Crystal  Space group  Functional  Remark  Result
MnSO4  Pmn21  r²SCAN+U  -  B/G 2.07; speed of longitudinal sound waves 5.77 km/s; shear sound velocity 3.13 km/s; mean sound speed 3.49 km/s; Debye temp. 459 K; minimum lattice thermal conductivity κ_min 1.3 W/mK
SiTiZr  P4/nmm, no. 129  r2SCAN  -  EFG tensor eigenvalue Vzz for Zr -4.59 ×10²¹ V/m²; EFG asymmetry parameter η at the Zr site 0.21; magnitude of CQ(Zr) 19.5 MHz; max. NQR freq. (Zr) 5.80 MHz; EFG tensor eigenvalue Vzz for Ti -1.87 ×10²¹ V/m²; EFG asymmetry parameter η at the Ti site 0.19
Ba₂RhZn  R3m, no. 160  r²SCAN+rVV10  -  free-carrier plasma energy without interband screening 2.61 eV; lowest of the three principal unscreened plasma energies 2.50 eV; lowest plasmon energy 4.83 eV; above-plasmon transparency window width 0.00 eV; solar absorptance of an opaque sample 50 %; visible light transmittance of a 10 nm film 34 %
Ac₂AgF₈Rb  Pmmm, no. 47  r2SCAN  -  EFG tensor eigenvalue Vzz for Rb -2.16 ×10²¹ V/m²; EFG asymmetry parameter η at the Rb site 0.23; magnitude of CQ(Rb) 6.96 MHz; max. NQR freq. (Rb) 3.51 MHz; EFG tensor eigenvalue Vzz for Ag -1.98 ×10²¹ V/m²; EFG asymmetry parameter η at the Ag site 0.35
CeTlZn  P6₃/mmc, no. 194  r2SCAN  -  magnetic moment 0.00 μ_B/atom
KLi₂PSe₄  I4̄2m, no. 121  r²SCAN+rVV10  -  mean net atomic charge of K from Bader analysis 0.80 e; mean net atomic charge of Li from Bader analysis 0.89 e; mean net atomic charge of P from Bader analysis 0.57 e; mean net atomic charge of Se from Bader analysis -0.79 e
Tl2Ti(BO3)2  R-3m  r²SCAN+rVV10 shifted to the HSE06 gap  -  RI at 589 nm (polarization ⊥ c) 2.27; refractive index n in the crystallographic c direction at λ = 589 nm 2.14
Ca₃Ge₂In₃Ni  P6̄2m, no. 189  r2SCAN  -  EFG tensor eigenvalue Vzz for Ge -15.0 ×10²¹ V/m²; EFG asymmetry parameter η at the Ge site 0.00; magnitude of CQ(Ge) 71.1 MHz; max. NQR freq. (Ge) 11.8 MHz
MgN₄W₂Zn  P3̄m1, no. 164  r2SCAN  -  mh (∥ ab) 0.51 m₀; c-axis hole effective mass 0.81 m₀
Cs2CeCo2O6  R-3m  r²SCAN+U  -  NN Co–O separation 1.76 angstrom; NN Ce–O separation 2.26 angstrom; NN Cs–O separation 3.24 angstrom
CoGeS  P2₁/c, no. 14  r2SCAN  -  C44 102 GPa; C55 80.7 GPa; C66 115 GPa; C15 28.1 GPa; C25 -15.6 GPa; C35 -31.4 GPa
Ag₂Au₆In  C2/m, no. 12  r2SCAN  -  C44 27.9 GPa; C55 21.9 GPa; C66 30.3 GPa; C15 12.1 GPa; C25 -3.2 GPa; C35 -11.9 GPa
FNa₃Po  Pm3̄m, no. 221  r2SCAN  -  ΔE(VB1–VB2) 1.08 eV
Co₂Fe  Cmcm, no. 63  r2SCAN  -  plasma energy 7.31 eV; RMS Fermi velocity 5.80 ×10⁵ m/s; λ × ρ0 6.98 ×10⁻¹⁶ Ω m²; plasma frequency along the direction where it is lowest 7.15 eV; ħω_p (max) 7.55 eV; ρ × λ (best axis) 6.40 ×10⁻¹⁶ Ω m²
In₃RuY₄  P4/mmm, no. 123  r2SCAN  -  formation energy -0.57 eV per atom
Ni2MnSe4  C2/m  r2SCAN  metallic, and in good metals electrons carry most of the heat  B/G 2.14; speed of longitudinal sound waves 4.10 km/s; shear sound velocity 2.20 km/s; mean sound speed 2.46 km/s; Debye temp. 278 K; minimum lattice thermal conductivity κ_min 0.68 W/mK